First-principles data

With DFT (PBEsol), we obtain for hexagonal Ba2SiZn3 (space group P-6m2) a lowest zone-center optical phonon frequency (negative if imaginary) of 57.80 cm^-1, a phonon-limited in-plane resistivity ρab at room temperature of 33.37 μΩ·cm, a ρph(300 K) along c of 94.70 μΩ·cm, an electron-phonon coupling constant λ of 0.464 and an electronic mean free path at room temperature of 5.133 nm.

With SevenNet-l3i5 (machine-learned potential), we obtain for trigonal Ag2LaSi2Sr (space group P-3m1) an E_f of -0.45 eV atom⁻¹.

With DFT (r2SCAN), we obtain for Mg2CdHgZn2Te6 (space group P2) (-2.4% biaxial strain in the (001) plane) a total energy per atom referenced to zero strain of 9.506 meV/atom and a mean in-plane stress σ∥ (positive = tensile) of -2.238 GPa.

With AM05, we obtain for tetragonal AlCuTa2 (space group I4/mmm) a DOS near EF (about ±0.2 eV) of 0.451 states/eV per atom and an avg. Fermi velocity vF of 5.312 10⁵ m/s.

Calculations on orthorhombic Al3BP4 (space group Pmm2) with DFT (PBEsol) yield a V/N of 18.0 A^3/atom.

Calculations on rhombohedral As2GeTe4 (space group R-3m) ((0001) in-plane biaxial strain of +2.4%, no out-of-plane cell relaxation) with DFT (LDA) yield a total energy per atom referenced to zero strain of 11.98 meV/atom and a mean in-plane stress σ∥ (positive = tensile) of 2.841 GPa.

Calculations on LaSF (space group Pnma) with DFT (PBEsol) (remark: without LO-TO splitting) yield a highest-frequency Γ mode without LO–TO splitting of 325 cm^-1.

With GW (G0W0 from HSE06), we obtain for tetragonal AgCl4Cu3 (space group I-42m) (+1.6% (001) biaxial strain) a calculated band gap of 2.45 eV.

Calculations on B1 hafnium monocarbide ((111) in-plane biaxial strain of +3%, no out-of-plane cell relaxation) with LDA+SOC yield a DOS near EF (about ±0.2 eV) of 0.151 states/eV per atom and an avg. Fermi velocity vF of 5.459 10⁵ m/s.

With PBEsol+D3(BJ), we obtain for cubic Br3ClRb4 (space group Pm-3m) (uniaxially strained by -1.2% along [110]) a V/N of 36.9 A^3/atom.

With DFT (r2SCAN), we obtain for orthorhombic Al2InMg3Y6 (space group Immm) (under +3% shear between [010] and [001]) a mean nearest-neighbor separation of 3.148 Å, a min. Mg–1NN distance of 3.142 Å and a largest Mg–ligand distance in the first coordination shell of 3.278 Å.

With HISS, we obtain for InScO2 (space group C2/m) a V/N of 15.0 A^3/atom.

Calculations on rhombohedral GeIr3La2 (space group R-3m) with PET-OMat-S (machine-learned potential) yield an elastic tensor component C44 of 13.94 GPa and an isotropic Poisson ratio (VRH) of 0.383.

With DFT (PBEsol), we obtain for hexagonal molybdenum tetraboride (MoB4) (space group P63/mmc) a DOS near EF (about ±0.2 eV) of 0.131 states/eV per atom.

Calculations on Ru (space group Fm-3m) with AM05 yield a DOS near EF (about ±0.4 eV) of 1.110 states/eV per atom.

With HISS+SOC, we obtain for Pb3Zn2SeTe4 (space group R3m) a calculated band gap of 0.74 eV.

Calculations on rhombohedral BiCa3H3P2Zn3 (space group R3) with PET-OMat-S (machine-learned potential) yield an elastic tensor component C44 of 31.70 GPa, an isotropic Poisson ratio (VRH) of 0.241, a vL (polycrystal) of 4.397 km/s, a polycrystalline transverse sound velocity of 2.567 km/s and a Debye temperature from elastic constants of 323.9 K.

With DFT (PBEsol), we obtain for tetragonal Cd2Ga3SiY6 (space group I4mm) a lowest zone-center optical phonon frequency (negative if imaginary) of 57.60 cm^-1.

Calculations on rhombohedral AsAu3KNa2Sb (space group R3m) with DFT (LDA) yield a lowest zone-center optical phonon frequency (negative if imaginary) of 42.61 cm^-1.

Calculations on rock-salt ZnO (space group Fm-3m) (+1.5% uniaxial strain along [001], other dimensions held) with rigid-ion Morse (force field) yield a total energy per atom referenced to zero strain of 1.906 meV/atom and a uniaxial stress σ (positive in tension) of 4.315 GPa.

With SevenNet-l3i5+D3(BJ) (machine-learned potential), we obtain for trigonal As2H2O6Zr (space group P-3m1) (lattice parameters set to H2P2ZrO6 values) a lowest zone-center optical phonon frequency (negative if imaginary) of -164.5 cm^-1.

With DFT (PBEsol), we obtain for orthorhombic CsCuSe2Zn (space group Cmme) (remark: without LO-TO splitting) a highest-frequency Γ mode without LO–TO splitting of 312 cm^-1.

Calculations on Co2Ni3Ag (space group P4/mmm) (+1.5% biaxial strain in the (001) plane) with DFT (PBEsol) (remark: without LO-TO splitting) yield a highest-frequency Γ mode without LO–TO splitting of 275 cm^-1.

With DFT (r2SCAN), we obtain for Sn2PbSi5 (space group P-42m) (remark: without LO-TO splitting) a highest-frequency Γ mode without LO–TO splitting of 425 cm^-1.